Simulation summary

SrIn2P2 (space group P63/mmc, hexagonal)
functional: HSE06 hybrid DFT
computed least direct gap: 1.02 eV

Zr4Zn2N (space group Fd-3m), (100) surface
functional: r²SCAN+rVV10
surface energy: 2.26 J/m²

V3Ga2N (space group P4132)
functional: r²SCAN+rVV10
net magnetic moment: 0.00 μB per atom

Ac4Pt3Te (space group P63/mmc, hexagonal)
functional: r2SCAN meta-GGA
energy of the cheapest swap of two unlike atoms: 0.26 eV